Crystal & System & Method & Remark & Change in work function after coating (Δφ) [eV] \\
\hline
(110) face of bare copper & ordered monolayer of the phosphonic acid C18H39O3P (R-PO(OH)2 → RPO3H* + ½ H2, R = octadecyl), 3.19 molecules/nm², 2 per cell & r2SCAN+rVV10 on rev-vdW-DF2 geometries & this kind of calculation missed its lab check; such changes were mostly too negative; a thicker slab binds a little more weakly & -1.04 \\
(111) face of bare iridium & ordered monolayer of the thiol C12H10S (R-SH → RS* + ½ H2, R = biphenyl-4-yl), 5.24 molecules/nm², 2 per cell & optB88-vdW on rev-vdW-DF2 geometries & this kind of calculation missed its lab check; such changes were mostly too negative; noisy by about 0.05 eV & -2.71 \\